Task: estimate the DD-r2SCAN result for interstitial Au in α-Al2O3 in R-3c (net spin 0 μB at charge +1 and 1 μB at charge 0, in a metastable form at charge +1) (remark: one charge is never the lowest (negative U); from an extrapolated curve; such barriers missed their lab check, and real ones can be far lower).
Answer: classical capture barrier from the configuration-coordinate curves (electron capture at charge +1) 0.60 eV

Task: estimate the HSE06 hybrid DFT result for O-site vacancy in a low-density amorphous InGaZnO4 model (5.24 g/cm³) (3-site average, 1 Ga + 2 Zn around O) (remark: a learned potential made the glass; probably too shallow; leaves out levels buried in the valence band).
Answer: filled Kohn-Sham defect level relative to the conduction band minimum (charge 0) -1.67 eV

Q: What does CCSD(T)//ωB97X-D3(BJ) give for the process SFBr(g) + e⁻ → SF(g) + Br⁺(g) + 2e⁻ (remark: not checked against measurements)?
A: The thermochemical threshold energy at 0 K is 13.91 eV.

Q: What does rev-vdW-DF2 on r2SCAN+rVV10 geometries give for the reaction Si-OH + H2O → Si-OH + H2O of one molecule with one Si-OH bond in amorphous SiO2 containing one OH for every six silicon atoms (simulated as Si36O75H6) (averaged over 3 representative bonds) (remark: barely checked against measurements; the glass is a bond-switching model; probably about 0.2 eV too low, to judge by coupled cluster on molecules; at some sites it includes the molecule's move from another atom, where it may react more easily)?
A: The activation barrier (from the molecule's lowest state beside the bond) is 1.24 eV.